DFT results

Formula	Space group	System	measured	Method	Remark	net spin moment [μB per atom]
Cs2NiF5	P4/mmm	-3.6% uniaxial strain along [001]	-	DFT-PBEsol	-	0.00
Mn$_2$GaB$_6$	R$\bar{3}$m	at the lattice parameters of Al$_2$GaB$_6$	-	DFT-PBEsol	-	0.60
GdScO3	Pnma	+3% uniaxial strain along [100]	-	TASK	-	1.40
Fe$_6$ZnGe	P4/mmm	+0.8% biaxial strain parallel to (001)	-	OFR2	-	1.77
Fe$_2$Pd$_3$Zn	P4/mmm	-	-	r2SCAN+SOC	-	1.18
Rh$_2$Cu$_3$	I4/mmm	-	-	DFT-HSE06	doubtful	0.46
Nb$_6$Mo$_4$CoRu	I4/mmm	-	-	r2SCAN+rVV10	-	0.14
iron monoboride	Pnma	at the lattice parameters of VB	unstrained FeB (FeB type, Pnma): saturation moment per atom 0.56 μB (bulk magnetic measurements)	DFT (LDA)	-	0.64